Calculated properties

| Compound | Case | Method | Remark | Electronic work function (EWF) [eV] | Nearest-neighbor distance from the first layer to substrate Hf [Å] | abs(ms) per atom in the topmost layer, Hirshfeld partitioning [Bohr magnetons] |
|---|---|---|---|---|---|---|
| pseudomorphic Al/Hf(0001) | 1 ML thick | r2SCAN+rVV10 | the slab's magnetism may be an artefact | 4.47 | 2.97 | 0.00 |